{"formula": "Sc2InGa2N5", "sg": "C2/m", "xc": "r²SCAN", "mean electronic dielectric constant ε∞": 8.179, "orientationally averaged refractive index in the long-wavelength limit": 2.860}
{"formula": "rubidium potassium sodium antimonide (RbKNaSb)", "sg": "F-43m, cubic", "xc": "GGA-PBEsol", "remark": "doubtful", "mean electronic dielectric constant ε∞": 8.055, "orientationally averaged refractive index in the long-wavelength limit": 2.838}
{"formula": "Zn3Cd2SSe4", "sg": "Cm, monoclinic", "xc": "GGA-PBEsol", "remark": "doubtful", "mean electronic dielectric constant ε∞": 7.404, "orientationally averaged refractive index in the long-wavelength limit": 2.721}
{"formula": "Cs2GeS3", "sg": "C2/m, monoclinic", "xc": "r²SCAN+D3(BJ)-ATM", "mean electronic dielectric constant ε∞": 3.408, "orientationally averaged refractive index in the long-wavelength limit": 1.846}
{"formula": "BaSrCaAs2", "sg": "Cmc21", "xc": "GGA-PBEsol", "remark": "doubtful", "mean electronic dielectric constant ε∞": 8.359, "orientation-averaged phonon thermal conductivity at 300 K [W m⁻¹ K⁻¹]": 1.104, "directionally averaged lattice thermal conductivity at 300 K without isotope scattering [W m⁻¹ K⁻¹]": 1.109, "orientationally averaged refractive index in the long-wavelength limit": 2.891}
{"formula": "BeCaSi2N4", "sg": "I-4, tetragonal", "xc": "PBEsol+U", "mean electronic dielectric constant ε∞": 5.164, "orientationally averaged refractive index in the long-wavelength limit": 2.272, "signed birefringence (nε − nω)": -0.011}
{"formula": "potassium sodium vanadium oxide (K2NaVO8)", "sg": "I-42m, tetragonal", "xc": "AM05", "remark": "doubtful", "mean electronic dielectric constant ε∞": 3.018, "orientationally averaged refractive index in the long-wavelength limit": 1.737}
{"formula": "Be2Hg2Se3S", "sg": "Pm", "xc": "GGA-PBEsol", "remark": "doubtful", "mean electronic dielectric constant ε∞": 8.706, "orientationally averaged refractive index in the long-wavelength limit": 2.950}
{"formula": "Al2Sc2InYN6", "sg": "Cm, monoclinic", "xc": "r²SCAN+D3(BJ)", "mean electronic dielectric constant ε∞": 7.522, "orientationally averaged refractive index in the long-wavelength limit": 2.743}
{"formula": "cesium silver lead fluoride (CsAgPbF6)", "sg": "P312, trigonal", "case": "keeping the CsNaPbF6 lattice", "xc": "GGA-PBEsol", "remark": "doubtful", "mean electronic dielectric constant ε∞": 2.464, "orientationally averaged refractive index in the long-wavelength limit": 1.570}
{"formula": "LiNa2SbSe4", "sg": "I-4, tetragonal", "case": "keeping the Na2LiPSe4 lattice", "xc": "GGA-PBEsol", "remark": "doubtful", "mean electronic dielectric constant ε∞": 6.761, "orientationally averaged refractive index in the long-wavelength limit": 2.600}
{"formula": "barium strontium calcium selenide (Ba2SrCaSe4)", "sg": "Cmmm, orthorhombic", "xc": "GGA-PBEsol", "mean electronic dielectric constant ε∞": 5.596, "orientationally averaged refractive index in the long-wavelength limit": 2.366}
{"formula": "Cs2AgCl7", "sg": "I4/mmm", "case": "+1.6% uniaxial strain along [001]", "xc": "GGA-PBEsol", "remark": "doubtful", "mean electronic dielectric constant ε∞": 5.617, "orientationally averaged refractive index in the long-wavelength limit": 2.370}
{"formula": "Cu2Y2Te3S", "sg": "Cm, monoclinic", "xc": "r²SCAN", "remark": "doubtful", "mean electronic dielectric constant ε∞": 10.51, "orientationally averaged refractive index in the long-wavelength limit": 3.241}
{"formula": "Ag2SCl6", "sg": "C2/m, monoclinic", "xc": "GGA-PBEsol", "mean electronic dielectric constant ε∞": 5.684, "orientationally averaged refractive index in the long-wavelength limit": 2.384}
{"formula": "calcium oxide (CaO3)", "sg": "Aea2, orthorhombic", "case": "under biaxial strain of +0.5% in the (001) plane", "xc": "AK13", "mean electronic dielectric constant ε∞": 2.734, "orientationally averaged refractive index in the long-wavelength limit": 1.654}